Calculated properties

We ran HSE06 + a hydrogenic model with r2SCAN's band mass on a carbon substitutional on selenium (C_{Se}) in clausthalite (lead(II) selenide) (remark: spin-orbit coupling matters here, and is left out; this method missed its lab check) and found that its transition level above valence band (0/-1) is 0.00 eV, its transition level below conduction band (0/-1) is 0.72 eV, its transition level above valence band (-1/-2) is 0.00 eV and its transition level below conduction band (-1/-2) is 0.72 eV.
When Mo3Si [Pm-3n] (Cr3Si-type structure, in tension along [100], other stresses relaxed) is calculated with DFT (r2SCAN), the distance between the Mo-Mo neighbours that the load stretches most (at 0% tensile strain) is 2.442 Å, the distance between the Mo-Mo neighbours that the load stretches most (at 1% tensile strain) is 2.467 Å, the distance between the Mo-Mo neighbours that the load stretches most (at 2.5% tensile strain) is 2.503 Å, the distance between the Mo-Mo neighbours that the load stretches most (at 5% tensile strain) is 2.565 Å, the distance between the Mo-Mo neighbours that the load stretches most (at 7.5% tensile strain) is 2.626 Å and the distance between the Mo-Mo neighbours that the load stretches most (at 10% tensile strain) is 2.687 Å.
We ran B3LYP-D4/C-PCM with 12 explicit outer waters on the [CeO(C2H5NO2)(H2O)5]2+ cation in aqueous media (pentagonal bipyramidal, singlet, ligand bound by 1 carboxyl O, protonated at amine N; ligand, in any protonation state: glycinate) (remark: a species may have a lower form) and found that its mean bond length from Ce to the ligand's carboxyl O is 2.372 Å, its mean bond length from Ce to oxo is 1.873 Å, its mean bond length from Ce to water is 2.562 Å, its number of hydrogen bonds donated to the outer waters is 11 and its number of hydrogen bonds accepted from the outer waters is 5.
We ran HSE06 on r2SCAN geometries on a Zn atom (bonded to 4 O; 3.89 Å from the defect) at interstitial H (charge -1; as H on metal; nearest metals In at 1.8 Å, In at 1.8 Å, In at 3.2 Å, In at 3.5 Å and In at 3.6 Å) in non-crystalline In-Zn oxide of metal composition In:Zn = 2:1 (remark: such values missed their lab check; a learned potential made the glass; usually not the lowest form at this charge; includes a lasting rearrangement of the glass) and found that its quadrupole coupling C_Q of ⁶⁷Zn is -25.5 MHz.
We ran HSE06 at r2SCAN's lattice on N on O's site next to Si on Hf's site in HfZrO4 [Pc] (polar orthorhombic phase, Hf and Zr in alternate (001) planes, charge -1, at a 4-fold site of O, C1 symmetry) and found that its mean distance from Si to 2 O neighbours (for the defect's Si) is 1.639 Å and its bond length N-Si (at the defect) is 1.675 Å.
We ran DFT (r2SCAN) on an O atom (bonded to 2 In and 1 Ga; 2.63 Å from the defect) at an O vacancy holding two H (charge +2; as one H on metal and a hydroxyl; the missing O was bonded to 3 In; nearest metals In at 2.1 Å, In at 2.1 Å, In at 2.2 Å, In at 3.0 Å and In at 3.5 Å) in a-InGaZnO (In:Ga:Zn = 4:1:1) (remark: such values missed their lab check; a learned potential made the glass; the structure isn't a minimum in HSE06) and found that its quadrupole coupling C_Q of ¹⁷O is 6.11 MHz and its field-gradient asymmetry η is 0.49.
We ran r2SCAN ΔSCF on r2SCAN+rVV10 geometries on a surface Si atom (bonded to Si, and to 3 O of the adsorbate; 1.7 Å below the adsorbate-free surface's top heavy atom) beside reacted RuO4 (split into ClO2Ru (with Cl from the slab, on Si) and 2 × O (on Si)) on fully Cl-covered Si(111) (one terminal Cl per top Si) (0.87 nm⁻² coverage) (remark: its lab check passed, but had no case like this; other products may be lower) and found that its core-level Si 2p3/2 binding energy (from the vacuum level of the adsorbate-free surface, calibrated to one measured line) is 106.71 eV, its core-level Si 2p3/2 binding-energy shift (relative to the substrate's own line) is 1.64 eV, its initial-state part of the Si 2p3/2 shift (relative to the substrate's own line) is 0.56 eV and its final-state (screening) part of the Si 2p3/2 shift (relative to the substrate's own line) is 1.08 eV.
When a pair made of a tin substitutional on germanium and a fluorine interstitial (Sn_{Ge}–F_{i}) in zinc-blende Si0.5Ge0.5 [F-43m] (an ordered alloy, charge -1, C3v symmetry, local vibrational mode: the highest of 3, mainly a stretch of Si-F) is calculated with DFT (r2SCAN) (remark: may depend on the cell's size and k-points), the share of the mode's kinetic energy (on a Si 1.80 Å from the defect's F) is 0.29, the share of the mode's kinetic energy (on the defect's F) is 0.24, the share of the mode's kinetic energy (on a nearby Si, the highest in share of 3 such) is 0.12, the share of the mode's kinetic energy (on a nearby Si, the 2nd highest in share of 3 such) is 0.11, the share of the mode's kinetic energy (on a nearby Si, the 3rd highest in share of 3 such) is 0.11 and the angle of the motion from a ⟨111⟩ direction (for the defect's F) is 0 degrees.
When C on O's site in HfO2 [Pca21] (charge +2, at a 4-fold site of O, C1 symmetry, local vibrational mode: the highest of 2, mainly a stretch of O-C) is calculated with HSE06 at r2SCAN's lattice (remark: its lab check passed, but had no case like this), the harmonic wavenumber is 913 cm-1.
We ran r2SCAN ΔSCF on HSE06 geometries on an In atom (bonded to 5 O at 2.05 to 2.25 Å; 2.4 Å from the defect's centre; 4.4 Å into the amorphous In3GaZn2O8 from the interface) at interstitial H (charge +1; 6.2 Å into the amorphous In3GaZn2O8 from the interface) in a stack of amorphous HfO2 on amorphous In3GaZn2O8 (remark: atoms' shifts narrowly missed their lab check; one small model of the interface) and found that its core-level In 3d binding-energy shift (relative to the mean line inside the amorphous In3GaZn2O8 without the defect) is 0.44 eV.
When the vapor-phase conversion of ScHCl2 and BH3 into ScH2Cl and BH2Cl by exchange of ligands is calculated with ωB97X-D3(BJ), the reaction entropy at 298 K and 1 bar is 11.5 J/(mol K) and the zero-point contribution to the reaction enthalpy is -4.3 kJ/mol.
We ran DFT-PBEsol on lateral Ru diffusion within the coincidence-lattice interface of Rh(111) on Ti-terminated TiN(111) (16:13 coincidence cell, rotation angle 13.9°, TiN strained by -0.4% and -0.4%) (remark: the same calculation in r2SCAN missed its lab check; an idealized interface; metastable, as the host can rebuild around the defect) and found that its energy of the pair of substitutional Ru and a vacancy on Rh sites above the most stable state of Ru there is 1.49 eV.
We ran RPBE//rev-vdW-DF2 on the surface reaction CH3CH2CH3_ads → CH3CH2CH2_ads + H_ads on single-crystal Pt(111) and found that its energy of the transition state relative to the gas-phase reactant is 1.17 eV.
When a single Nb adatom on Rh(110) is calculated with transition-state theory on PBEsol (remark: the same calculation in r2SCAN+rVV10 missed its lab check on barriers; the adatom is metastable, as it's lower once it enters or rearranges the surface), the rate per path of hopping in the second easiest direction (25 °C) is 3.7e-20 s⁻¹, the rate per path of hopping in the second easiest direction (100 °C) is 8.1e-14 s⁻¹, the rate per path of hopping in the second easiest direction (250 °C) is 1.4e-06 s⁻¹ and the rate per path of hopping in the second easiest direction (400 °C) is 0.014 s⁻¹.
When an ordered monolayer of the thiol C4H10S (R-SH → RS* + H*, R = butyl, H* on a surface anion) on clean AlN(10-10) surface (2.59 molecules/nm², 2 per cell) is calculated with optB88-vdW on rev-vdW-DF2 geometries (remark: not checked against measurements), the reaction energy per molecule (from the uncoated surface and the gas, negative if favourable) is -3.42 eV.
When the O atom (of those within 4 Å) whose 1s level changes most at an O vacancy holding one H (charge -1; with two electrons trapped on metals) in a-InGaZnO (In:Ga:Zn = 1:1:2) is calculated with r2SCAN ΔSCF (remark: not checked against measurements; a learned potential made the glass; without the cell's charged background, about 0.2 eV higher per unit of positive charge; most sites may ionize in a larger cell; some sites include a lasting rearrangement of the glass; most sites are probably less stable than at charge +1), the core-level O 1s binding-energy shift (relative to its element's mean in the defect-free film, mean over 29 sites) is -0.30 eV, the core-level O 1s binding-energy shift (relative to its element's mean in the defect-free film, lowest of 29 sites) is -1.36 eV, the core-level O 1s binding-energy shift (relative to its element's mean in the defect-free film, highest of 29 sites) is 0.91 eV, the core-level O 1s binding-energy shift (relative to its element's mean in the defect-free film, mean over the 3 sites where it's bonded to 1 Ga and 2 Zn) is 0.14 eV, the core-level O 1s binding-energy shift (relative to its element's mean in the defect-free film, mean over the 3 sites where it's bonded to 1 Ga and 3 Zn) is 0.50 eV and the core-level O 1s binding-energy shift (relative to its element's mean in the defect-free film, mean over the 3 sites where it's bonded to 1 In, 1 Ga and 2 Zn) is 0.14 eV.
When Ge on Ga's site with added H near the interface of Si3N4 on the polar faces of GaN (d = 3.2 Å into GaN, interface 1: Ga-polar GaN(0001)/Si3N4) is calculated with HISS (remark: one site in one model; the passivant doesn't stay bonded at the defect; not checked against measurements), the binding energy (positive if bound) relative to a free H atom (Fermi level at the VBM of GaN) is 3.68 eV and the binding energy (positive if bound) relative to a free H atom (Fermi level at mid-gap of GaN) is 1.65 eV.
When the surface reaction AlCl3* → AlCl2* + Cl* on IrAl (110), Al/Ir-terminated, carrying 7.8 Cl per nm² beforehand (slab cell with a surface area of 1.02 nm²) is calculated with rev-vdW-DF2 (remark: this method missed its lab check on clean surfaces' barriers; the layer rearranges into a higher form than its reference, and a lower one may exist; only an estimate, as no saddle converged), the energy of the transition state relative to the gas-phase reactant is 1.22 eV.
When an In atom (bonded to 6 O at 2.14 to 2.39 Å) in a-InGaZnO (In:Ga:Zn = 10:1:1) (no defects, quench #5) is calculated with r2SCAN with semicore states (remark: such values missed their lab check, which had only other elements; a learned potential made the glass), the quadrupole coupling C_Q of ¹¹⁵In is -131 MHz.
We ran HSE06 on r2SCAN+rVV10 geometries on wurtzite Zn0.67Mg0.33O with Al on 8.33% of the cation sites and compensating vacancies on 4.17% of the cation sites (stress-free, one quasi-random Zn26Mg16Al4O48 cell, uniform polarization reversal through the layered hexagonal structure) (remark: not checked against measurements) and found that its switching barrier is 40.5 meV per formula unit.
We ran r2SCAN + transition-state theory with a kT/h prefactor on an O vacancy in the near-interface region of the SiO2/4H-SiC stack with polar interfaces, model 3 (0.6 Å into the amorphous SiO2 from interface 1, the Si face, (0001), of 4H-SiC against SiO2, total charge 0, reaction: Si-Si + H2 → Si-H + H-Si) (remark: one path at one site in one model; not checked against measurements) and found that its log10 of the zero-point-corrected forward rate per second (at 125 °C) is -21.0, its log10 of the zero-point-corrected forward rate per second (at 400 °C) is -6.9, its log10 of the zero-point-corrected reverse rate per second (at 125 °C) is -1.7 and its log10 of the zero-point-corrected reverse rate per second (at 400 °C) is 4.5.
We ran LAK on r2SCAN geometries on a Zn atom (bonded to 3 O; to 4 O without the defect; 2.85 Å from the defect) at an O vacancy holding one H (charge +1; as H on metal; the missing O was bonded to 2 Ga and 1 Zn; nearest metals Ga at 1.7 Å, Zn at 2.2 Å, Ga at 2.2 Å, Zn at 2.8 Å and Ga at 3.2 Å) in a-InGaZnO (In:Ga:Zn = 2:3:1) (remark: such values missed their lab check; a learned potential made the glass; includes a lasting rearrangement of the glass) and found that its quadrupole coupling C_Q of ⁶⁷Zn is 45.6 MHz.
When O on Se's site beside O on Se's site in the same plane in free-standing monolayer 2H-MoSe2 is calculated with hybrid DFT (HSE06) (remark: not checked against measurements), the binding energy (positive if they attract) (between neutral defects) is -0.07 eV.
When GB diffusion of Zn in the Σ5 (210)[001] symmetric tilt GB of fcc Ir is calculated with RPBE (remark: the same calculation in r2SCAN missed its lab check), the migration barrier of the pair of substitutional Zn and a vacancy on Ir sites (along [001]) is 1.53 eV, the migration barrier of the pair of substitutional Zn and a vacancy on Ir sites (along [1-20]) is 1.77 eV, the migration barrier of the Zn interstitial or interstitialcy (along [001]) is 1.44 eV and the migration barrier of the Zn interstitial or interstitialcy (along [1-20]) is 2.06 eV.